First-principles data

H3Si-NH2 bond activation by insertion of SiHCl by ωB97M-V (PySCF, def2-TZVPD, basis: def2-QZVPPD) → reaction energy -192.29 kJ/mol
H3Ge-OH bond activation by insertion of SiHBr by MP2 (PySCF) → reaction energy -286.55 kJ/mol